Within r²SCAN+rVV10, Bi₄GeY₅ (space group I4/m) is found to have a magnitude of C_Q(Bi) of 53.4 MHz and a highest pure quadrupole resonance frequency of bismuth of 8.89 MHz.

Within DFT (r2SCAN), MoIr3Al2 (space group P4/mmm) is found to have a mean atomic volume of 13.8 A^3/atom.

Within r²SCAN+rVV10, Ag₂CsI₃ (space group Pnma) is found to have a m_e* of 0.32 m_0.

AlCa₂F₈In (space group P2/m) was studied in DFT (r2SCAN), where its m_h at 3° to the (001) plane normal equals 1.4 m_0, its m_h* (∥ b) equals 1.8 m_0 and its hole eff. mass (3° from a) equals 12 m_0.

Within DFT (r2SCAN), Ir₈La₃Y (space group R3m) is found to have an average interband ε₂ between 800 and 2500 nm of 63.

Within DFT (r2SCAN), Ca₂LaPt (space group Cmcm) is found to have a mean atomic volume of 32.1 A^3/atom.

Within r²SCAN+rVV10, AuCr2Te4 (space group Fd-3m) is found to have a Drude plasma frequency of 2.78 eV, an rms band velocity at the Fermi level of 4.74 ×10⁵ m/s, a ρ_0 × λ of 32.9 ×10⁻¹⁶ Ω m² and a transport spin polarization of 1 %.

EuGe₃Pt (space group I4mm) was studied in DFT (r2SCAN), where its europium electric field gradient (V_zz) equals 1.83 ×10²¹ V/m², its quadrupole asymmetry parameter for europium equals 0.00, its magnitude of C_Q(Eu) equals 40.1 MHz and its highest pure quadrupole resonance frequency of europium equals 12.0 MHz.

Within r²SCAN+rVV10, Sc4SnTe4 (space group C2/m) is found to have a N(E_F) with SOC of 0.15 per eV per atom.

Within DFT (r2SCAN), B₁₈Ca₂Sr (space group P4/mmm) is found to have a Fermi-level density of states of 0.013 per eV per atom.

Within r²SCAN+rVV10, ClHoI₂ (space group C2/m) is found to have a mean atomic volume of 39.3 A^3/atom.

Within r²SCAN+rVV10, RbScGeS3 (space group P21/m) is found to have an enthalpy of formation of -1.47 eV/atom.

Within DFT (r2SCAN), the 151Eu Mössbauer spectrum of CaEu₂O₆Sb (space group P2₁/c) is found to have a europium isomer shift referenced to EuF₃ of -5.8 mm/s.

Within r²SCAN+rVV10, C₁₀H₈FeN₄O₂ (space group P1̄) is found to have an energy above hull (E_hull) of 350 meV atom⁻¹, an atomization energy per atom of 5.06 eV/atom and a mass density of 1.77 g/cm³.

K3Cr2Cl7 (space group I4/mmm) was studied in hybrid DFT (HSE06), where its computed energy gap for one spin direction equals 6.18 eV.

C₉H₄FeN₂O₄ (space group P2₁/c) was studied in r²SCAN+rVV10, where its C11 equals 58.9 GPa, its C12 equals 37.4 GPa, its C13 equals 49.9 GPa, its C22 equals 46.9 GPa, its C23 equals 29.2 GPa and its C33 equals 60.7 GPa.

Within r²SCAN+U, O₄SiV₂ (space group Fd3̄m) is found to have an energy separation to the next valence band of the same spin of 0.07 eV.

Within hybrid DFT (HSE06), C₁₂H₁₀Br₂N₂ (space group P2₁/c) is found to have a computed smallest direct gap of 3.86 eV and a computed E_g^SOC of 3.86 eV.

Within DFT (r2SCAN), CaCoSi2 (space group Cmcm) is found to have a real part of the dielectric constant at a wavelength of 633 nm of -2.1 and an ε″(633 nm) of 12.

Within DFT (r2SCAN), MgZr2Pt2 (space group P4/mbm) is found to have a mean atomic volume of 19.4 A^3/atom.

Sr2Ag4Al3 (space group Fmmm) was studied in DFT (r2SCAN), where its L* equals 83, its CIELAB a* equals -1, its yellowness (b*) equals 1 and its C* (CIELAB color) equals 2.

Within DFT (r2SCAN), Au₇Ca₂Zn₁₂ (space group P3̄) is found to have a mean atoms-in-molecules (AIM) charge on Ca of 1.46 e, a mean atoms-in-molecules (AIM) charge on Au of -1.09 e and a mean atoms-in-molecules (AIM) charge on Zn of 0.39 e.

Co₂LiP₂Pu (space group P3̄m1) was studied in DFT (r2SCAN), where its mean atomic volume equals 13.5 A^3/atom.

BiMoNaO₈W (space group I4̄) was studied in DFT (r2SCAN), where its per-atom electron population of the occupied Bi(6s) states equals 1.8, its DOS-weighted average of E − E_VBM over occupied Bi 6s states equals -7.98 eV, its per-atom electron population of the occupied Bi(6p) states equals 1.1, its DOS-weighted average of E − E_VBM over occupied Bi 6p states equals -4.32 eV, its per-atom electron population of the occupied W(5d) states equals 3.1 and its DOS-weighted average of E − E_VBM over occupied W 5d states equals -4.19 eV.

RhAs (space group Pnma) was studied in DFT (r2SCAN) (remark: metallic, and in good metals electrons carry most of the heat), where its electronic heat conductivity λ_e at room temperature by the Wiedemann–Franz–Lorenz law equals 13 W/mK, its B/G equals 2.49, its compressional wave velocity equals 5.28 km s⁻¹, its sound velocity v_T (shear mode) equals 2.70 km s⁻¹, its average sound speed v_avg equals 3.02 km s⁻¹, its θ_Debye equals 360 K and its κ_ph,min equals 0.95 W/mK.

Within DFT (r2SCAN), SmCuS2 (space group P21/c) is found to have a C46 of -4.8 GPa.

Within DFT (r2SCAN), Ag₃Mn₃S₈V (space group R3̄m) is found to have a computed insulating-spin bandgap of 1.41 eV.

Within DFT (r2SCAN), Al₂Au₂CaZn (space group P3̄m1) is found to have an ε_2^inter(0.5 eV) of 50, an ε_2^inter(0.75 eV) of 33, an ε_2^inter(1 eV) of 16, an ε_2^inter(1.25 eV) of 19, an ε_2^inter(1.5 eV) of 17 and an ε_2^inter(2 eV) of 24.

Within r²SCAN+rVV10, C₂₂H₂₆O₄ (space group P1̄) is found to have a m_e* of 3.00 m_0.

Within r²SCAN with spin–orbit coupling, FO₄SeY (space group C2/m) is found to have a spin-orbit-induced spin splitting in the valence band of 0.00 meV, an α (VB spin splitting) of 0.00 eV Å, a conduction band spin-splitting energy of 0.00 meV and a conduction band spin splitting parameter α_c of 0.00 eV Å.

Within DFT (r2SCAN), LaMgSn₂ (space group I4̄2m) is found to have a Fermi-level density of states of 0.16 per eV per atom.

Within DFT (r2SCAN), Nb7S8 (space group P3m1) is found to have a real part of the dielectric constant at a wavelength of 633 nm of 7.8 and an ε″(633 nm) of 16.